Simulation summary

At the r2SCAN+rVV10 with HSE06 band edges level, the selenium vacancy (VSe) in ordered Hg0.25Cd0.75Se in P-43m, cubic shows a (0/2+) defect level above the top of the valence band of 0.69 eV and a (0/2+) defect level below the bottom of the conduction band of 0.38 eV.